{"compound": "KGd2CuS4", "space_group": "Cmcm", "method": "r²SCAN", "net moment [μB per atom]": 0.00}
{"compound": "monoclinic V2O3", "method": "r2SCAN+U", "percent change of axes for 1 percent of volume (a)": 0.27, "percent change of axes for 1 percent of volume (b)": 0.42, "percent change of axes for 1 percent of volume (c)": 0.27}
{"compound": "Cd5TeS4", "space_group": "I-4m2", "method": "r2SCAN+rVV10", "thermal pressure at 300 K (a) [MPa/K]": 0.52, "thermal pressure at 300 K (b) [MPa/K]": 0.52, "thermal pressure at 300 K (c) [MPa/K]": 0.49}
{"compound": "ordered Mg0.25Cd0.25Zn0.5S", "space_group": "I-42m, No. 121", "method": "r²SCAN", "mean on site force constant (Mg) [N/m]": 119, "mean on site force constant (Cd) [N/m]": 104, "mean on site force constant (Zn) [N/m]": 101, "mean on site force constant (S) [N/m]": 140}
{"compound": "Ca3Ga2N4", "space_group": "C2/c, No. 15", "system": "temperature: 600 K", "method": "r²SCAN", "frequency below which heat is carried in 100 nm grains (50%) [cm-1]": 78, "frequency below which heat is carried in 100 nm grains (90%) [cm-1]": 283}
{"compound": "Mg4Te3Se", "space_group": "R3m", "system": "electrons", "method": "r2SCAN + SOC", "Seebeck coefficient at 600 K (doping 1e+18 per cm³) [μV/K]": -401, "Seebeck coefficient at 600 K (doping 1e+19 per cm³) [μV/K]": -211, "Seebeck coefficient at 600 K (doping 1e+20 per cm³) [μV/K]": -75}
{"compound": "Bi3FeO7", "space_group": "P21", "method": "r2SCAN+U and PBEsol+U", "largest shear thickness coupling k2 [%]": 1.3, "largest clamped film e31f [C/m²]": 0.39, "largest harvesting figure [GPa]": 0.55}
{"compound": "BiScS2", "space_group": "P1", "system": "at 300 K", "method": "r2SCAN+rVV10", "lattice thermal conductivity [W/(m K)]": 1.7, "isotopically pure lattice thermal conductivity [W/(m K)]": 1.7, "lattice thermal conductivity in 100 nm grains [W/(m K)]": 1.5, "lattice thermal diffusivity [mm²/s]": 1.1, "isochoric heat capacity [MJ/(m³ K)]": 1.53, "heat capacity weighted anharmonic linewidth percent of frequency": 4.6}
{"compound": "Cu4TiS4", "space_group": "I-42m, No. 121", "method": "r²SCAN", "rms displacement along one axis at 0 K (Cu) [Å]": 0.051, "rms displacement along one axis at 0 K (Ti) [Å]": 0.039, "rms displacement along one axis at 0 K (S) [Å]": 0.050}
{"compound": "Cu2ZnGeTe2S2", "space_group": "Fmm2", "system": "at 300 K", "method": "r²SCAN", "cubic forces at classical thermal displacements percent of harmonic": 21, "four phonon percent of heat carrying phonons scattering": 13, "tunnelling percent of conductivity": 2}
{"compound": "InGa2F9", "space_group": "P321", "method": "r²SCAN", "highest phonon frequency [cm-1]": 655, "highest longitudinal phonon frequency at gamma [cm-1]": 655, "mean phonon frequency [cm-1]": 298, "Debye temperature of the mean phonon frequency [K]": 572, "widest phonon gap [cm-1]": 18, "zero point energy [meV/atom]": 55.4}
{"compound": "Zr2CuSb3", "space_group": "P-4m2, No. 115", "method": "PBEsol + SOC", "resistivity rise at 300 K [% per K]": 0.35, "resistivity at 77 K [μΩ cm]": 8.2, "resistivity of 8nm wire along best of three axes at 300 K [μΩ cm]": 55, "current weighted mean free path at 300 K [nm]": 4.9, "Drude lifetime at 300 K [fs]": 9.1, "electronic thermal conductivity by Wiedemann Franz at 300 K [W/(m K)]": 16}